Formula, Space group, Method, Bader volume averaged over Ba sites [Å3], Bader volume averaged over Au sites [Å3], Bader volume averaged over Ga sites [Å3], Bader volume averaged over Ge sites [Å3]
Au6Ba2GaGe, No. 71, r²SCAN, 27.5, 28.1, 12.9, 14.9